Simulation summary

Sr3B2S6 (space group No. 15), interstitial strontium
functional: r²SCAN with HSE06 band edges
remark: further charges may be stable
N_unpaired (q = +2): 0.00
N_unpaired (q = +1): 1

Na2Mn(SO4)2 (space group No. 15), (11-1) surface, terminated by half a layer of O over MnO3, from the bulk band edges
functional: r²SCAN+U
CBM depth below vacuum: 2.07 eV

RbMg4Mn6O15 (space group Im-3m), (110) surface, ending in RbMg2O2 (out of RbMg2O3) over 2 Mn and, on the other side, ending in O (out of RbMg2O3) over 2 Mn
functional: r2SCAN
average surface energy: 1.47 J/m^2
mean tensile surface stress τ (in-plane average): 0.3 N/m

hcp Er, (10-11) surface, terminated by Er over Er
functional: r2SCAN
mean in-plane tensile surface stress: 0.5 N/m

PNF2 (space group No. 36), self-trapped electron polaron
functional: r²SCAN+rVV10
self-trapping energy: 1.86 eV
Ec − Et: 5.35 eV
lattice deformation energy: 3.49 eV
hopping barrier: 1.39 eV

Pu3Si2 (space group No. 14), (100) surface, terminated by Si over Pu
functional: r2SCAN
work function Φ: 3.30 eV

Ti2Ni2AlBi (space group No. 122), tellurium-for-bismuth substitution
functional: HSE06
(1+/0) thermodynamic transition level above the valence band edge: 0.65 eV
(1+/0) thermodynamic transition level below the conduction band edge: 0.01 eV

Ga3O3(PO4) (space group No. 160), fluorine-for-oxygen substitution, 9b site (0.21, 0.79, 0.77)
functional: r²SCAN with HSE06 band edges
N_unpaired (q = +1): 0.00
N_unpaired (q = 0): 1
N_unpaired (q = -1): 0.00